First-principles data

[r2SCAN] Ba3Fe3N5 (space group P-1): average volume per atom = 16.9 Å3/atom
[r2SCAN] NiIrSi (space group F-43m): total magnetic moment per atom = 0.00 Bohr magnetons per atom
[HSE06] Pb5MgTi2Nb2O15 (space group Cm): computed smallest direct gap = 3.77 eV, bandgap calculated with spin–orbit coupling (SOC) = 3.31 eV
[r2SCAN] Y2BiO (space group P4/nmm), (001) slab: r2SCAN-calculated energy of nondissociative adsorption of H2O = -0.82 eV
[r2SCAN for the defects, against the other code's G0W0 band edges] beta-NaGaO2: p-type Fermi-level pinning energy relative to the G₀W₀ valence band maximum = 1.98 eV, n-type Fermi-level limit below the G₀W₀ conduction band edge = -0.68 eV
[r2SCAN] Mg6SeS5 (space group C2/m): shear modulus = 55 GPa, elastic modulus = 134 GPa
[the study of a defect in HSE06 (with r2SCAN's lattice and size correction)] Cd2OSe (space group I-42d), interstitial H: HSE06 formation energy of H_i⁺ at the VBM (H2 gas reference) = -0.84 eV
[r2SCAN+U] olivine LiMnAsO4, (101) slab (remark: may be polar): specific surface energy = 1.28 J/m²